First-principles data

Formula; Space group; Case; Theory; Remark; Result
CsMgTlF₄; I4mm, no. 107; V_F⁰ defect (2-fold site), periodic cell with 35 atoms; DFT-LDA; doubtful; "total spin moment ms of the cell 0.007 μB; highest spin moment of any atom 0.001 μB"
NiAgCu2Al6; Cm; neutral Al vacancy (site 5 of 6), 30-atom cell; DFT (PBEsol); -; density of states within about 0.4 eV of the Fermi energy 0.227 states/eV per atom
TiTa₂Fe₃; P4/mmm, no. 123; Mn_Fe defect (14-fold site), site fraction 1/12; r2SCAN meta-GGA; doubtful; "density of states within about 0.4 eV of the Fermi energy 0.638 states/eV per atom; spin polarization near the Fermi level 42.77 %; total spin moment ms of the cell 7.054 μB; highest spin moment of any atom 1.499 μB"
Ga4AsSb3; P-4m2; neutral Sb vacancy (site 1 of 2), 32-atom cell; r2SCAN meta-GGA; -; calculated E_LUMO − E_HOMO 0.000 eV
(110)-oriented Ti₄Fe surface; I4/m, no. 87; 15.0 Å thick layer; r2SCAN meta-GGA; -; density of states within about 0.2 eV of the Fermi energy 1.098 states/eV per atom
MgFeAlO₄; Imma, no. 74; V_Mg⁰ defect, periodic cell with 28 atoms; LC-ωPBE; doubtful; calculated largest gap near EF 6.444 eV
B6P2AsSb3; P3m1; -; r2SCANh; -; "calculated largest gap near EF 1.035 eV; calculated E_LUMO − E_HOMO 1.035 eV"
(001)-oriented TaCuGe surface; Pnma, no. 62; 14.7 Å thick layer; DFT (PBEsol); -; specific surface energy 2.19 J/m2
TiAu₄Zn₃; P4/mmm, no. 123; Cd_Au defect, site fraction 1/16; HSE06 hybrid DFT; doubtful: it relaxed to a cell whose proportions differ from the given one's by over 8%; ΔE_sub 0.57 eV
A15 V₃Pt; Pm3̄n, no. 223; Fe_Pt defect, site fraction 1/8; DFT (PBEsol); -; ΔE_sub 0.79 eV
CdMn₂Br₆; C2/m, no. 12; -; r2SCAN+rVV10; -; V/N 27.5 A^3/atom
Mg₃CdSn₂O₈; C2/m, no. 12; V_O⁰ defect (next to 1 Cd, 1 Mg and 2 Sn), periodic cell with 28 atoms; r2SCAN meta-GGA; -; "average displacement of first-nearest-neighbor atoms away from the defect site -0.007 Å; maximum atomic displacement in the host lattice 0.199 Å"